First-principles data

monoclinic C₅H₁₃Cl₃N₂Zn (space group P2₁), under an applied pressure of 8 GPa by r2SCAN+D3(BJ) => hole conductivity effective mass (directional harmonic mean) 2.026 m₀